First-principles data

At the HSE06 (partly with r2SCAN force constants) + T-matrix and Boltzmann transport level, bismuth on the carbon site in 3C-silicon carbide (defect charge +1, concentration 1e20 cm⁻³, carrier-phonon scattering not included) (remark: the same calculation in r2SCAN missed its lab check on dopants that give free carriers) shows a ⟨τ_ph-def⁻¹⟩ at 2 THz (mass difference only) of 5.7 ns⁻¹, a ⟨τ_ph-def⁻¹⟩ at 3 THz (mass difference only) of 90 ns⁻¹, a ⟨τ_ph-def⁻¹⟩ at 4 THz (mass difference only) of 930 ns⁻¹, a ⟨τ_ph-def⁻¹⟩ at 6 THz (mass difference only) of 120 ns⁻¹, a ⟨τ_ph-def⁻¹⟩ at 8 THz (mass difference only) of 64 ns⁻¹ and a ⟨τ_ph-def⁻¹⟩ at 12 THz (mass difference only) of 79 ns⁻¹. At the PBEsol (partly with r2SCAN force constants) + T-matrix and Boltzmann transport level, N on O's site in alpha-Al2O3 (space group R-3c) (charge +5, N relaxed off the site, like an interstitial beside a vacancy, no free-carrier scattering, 1e20 defects/cm³) (remark: the same calculation in r2SCAN missed its lab check on dopants that give free carriers) shows a ⟨τ_ph-def⁻¹⟩ at 2 THz (mass difference only) of 0.00042 ns⁻¹, a ⟨τ_ph-def⁻¹⟩ at 3 THz (mass difference only) of 0.0021 ns⁻¹, a ⟨τ_ph-def⁻¹⟩ at 4 THz (mass difference only) of 0.0067 ns⁻¹, a ⟨τ_ph-def⁻¹⟩ at 6 THz (mass difference only) of 0.037 ns⁻¹, a ⟨τ_ph-def⁻¹⟩ at 8 THz (mass difference only) of 0.083 ns⁻¹ and a ⟨τ_ph-def⁻¹⟩ at 12 THz (mass difference only) of 2.4 ns⁻¹. At the r2SCAN + T-matrix and Boltzmann transport level, selenium on the arsenic site in gallium(III) arsenide (defect charge +1, concentration 1e20 cm⁻³, carrier-phonon scattering not included) (remark: this method missed its lab check on dopants that give free carriers) shows a ⟨τ_ph-def⁻¹⟩ at 0.5 THz (mass difference only) of 3.7e-05 ns⁻¹, a ⟨τ_ph-def⁻¹⟩ at 1 THz (mass difference only) of 0.00070 ns⁻¹, a ⟨τ_ph-def⁻¹⟩ at 1.5 THz (mass difference only) of 0.0052 ns⁻¹, a ⟨τ_ph-def⁻¹⟩ at 2 THz (mass difference only) of 0.038 ns⁻¹, a ⟨τ_ph-def⁻¹⟩ at 3 THz (mass difference only) of 0.063 ns⁻¹ and a ⟨τ_ph-def⁻¹⟩ at 4 THz (mass difference only) of 0.024 ns⁻¹. At the HSE06 (partly with r2SCAN force constants) + T-matrix and Boltzmann transport level, silicon on the gallium site in indium gallium zinc oxide (space group R3m) (ordered model, q = +1, n_def = 1×10²⁰ cm⁻³, without phonon-carrier scattering) (remark: the same calculation in r2SCAN missed its lab check on dopants that give free carriers; the real, disordered material conducts heat much less well) shows a ⟨τ_ph-def⁻¹⟩ at 0.5 THz (mass difference only) of 0.0019 ns⁻¹, a ⟨τ_ph-def⁻¹⟩ at 1 THz (mass difference only) of 0.028 ns⁻¹, a ⟨τ_ph-def⁻¹⟩ at 1.5 THz (mass difference only) of 0.14 ns⁻¹, a ⟨τ_ph-def⁻¹⟩ at 2 THz (mass difference only) of 0.40 ns⁻¹, a ⟨τ_ph-def⁻¹⟩ at 3 THz (mass difference only) of 0.61 ns⁻¹ and a ⟨τ_ph-def⁻¹⟩ at 4 THz (mass difference only) of 2.7 ns⁻¹. According to HSE06 (partly with r2SCAN force constants) + T-matrix and Boltzmann transport, Zn on Ga's site in α-Ga2O3 (space group R-3c) (charge -1, no free-carrier scattering, 1e20 defects/cm³) (remark: the same calculation in r2SCAN missed its lab check on dopants that give free carriers) has a ⟨τ_ph-def⁻¹⟩ at 1.5 THz (mass difference only) of 0.0010 ns⁻¹, a ⟨τ_ph-def⁻¹⟩ at 2 THz (mass difference only) of 0.0036 ns⁻¹, a ⟨τ_ph-def⁻¹⟩ at 3 THz (mass difference only) of 0.027 ns⁻¹, a ⟨τ_ph-def⁻¹⟩ at 4 THz (mass difference only) of 0.19 ns⁻¹, a ⟨τ_ph-def⁻¹⟩ at 6 THz (mass difference only) of 0.40 ns⁻¹ and a ⟨τ_ph-def⁻¹⟩ at 8 THz (mass difference only) of 0.53 ns⁻¹. At the PBEsol (partly with r2SCAN force constants) + T-matrix and Boltzmann transport level, vanadium on the indium site in c-indium(III) oxide (indium site of C2 point symmetry, charge q = +2, scattering from mobile carriers omitted, [defect] = 1 × 10²⁶ m⁻³) (remark: the same calculation in r2SCAN missed its lab check on dopants that give free carriers) shows a ⟨τ_ph-def⁻¹⟩ at 0.5 THz (mass difference only) of 0.0052 ns⁻¹, a ⟨τ_ph-def⁻¹⟩ at 1 THz (mass difference only) of 0.079 ns⁻¹, a ⟨τ_ph-def⁻¹⟩ at 1.5 THz (mass difference only) of 0.39 ns⁻¹, a ⟨τ_ph-def⁻¹⟩ at 2 THz (mass difference only) of 1.2 ns⁻¹, a ⟨τ_ph-def⁻¹⟩ at 3 THz (mass difference only) of 6.4 ns⁻¹ and a ⟨τ_ph-def⁻¹⟩ at 4 THz (mass difference only) of 24 ns⁻¹. At the r2SCAN + T-matrix and Boltzmann transport level, a substitutional gold impurity in cubic diamond (carbon) (defect conc. 1E20/cm3, q = -1, 2 unpaired e⁻, excl. free-carrier scattering) (remark: this method missed its lab check on dopants that give free carriers; leaves out scattering by the defect's spin or reorientation; rough, as its spin state depends on the k-points) shows a ⟨τ_ph-def⁻¹⟩ at 4 THz (mass difference only) of 34 ns⁻¹, a ⟨τ_ph-def⁻¹⟩ at 6 THz (mass difference only) of 1600 ns⁻¹, a ⟨τ_ph-def⁻¹⟩ at 8 THz (mass difference only) of 210 ns⁻¹, a ⟨τ_ph-def⁻¹⟩ at 12 THz (mass difference only) of 72 ns⁻¹, a ⟨τ_ph-def⁻¹⟩ at 16 THz (mass difference only) of 53 ns⁻¹ and a ⟨τ_ph-def⁻¹⟩ at 24 THz (mass difference only) of 76 ns⁻¹. At the PBEsol (partly with r2SCAN force constants) + T-matrix and Boltzmann transport level, tin on the aluminum site in aluminum nitride (defect charge +1, concentration 1e20 cm⁻³, carrier-phonon scattering not included) (remark: the same calculation in r2SCAN missed its lab check on dopants that give free carriers) shows a ⟨τ_ph-def⁻¹⟩ at 2 THz (mass difference only) of 2.3 ns⁻¹, a ⟨τ_ph-def⁻¹⟩ at 3 THz (mass difference only) of 22 ns⁻¹, a ⟨τ_ph-def⁻¹⟩ at 4 THz (mass difference only) of 210 ns⁻¹, a ⟨τ_ph-def⁻¹⟩ at 6 THz (mass difference only) of 110 ns⁻¹, a ⟨τ_ph-def⁻¹⟩ at 8 THz (mass difference only) of 65 ns⁻¹ and a ⟨τ_ph-def⁻¹⟩ at 12 THz (mass difference only) of 65 ns⁻¹.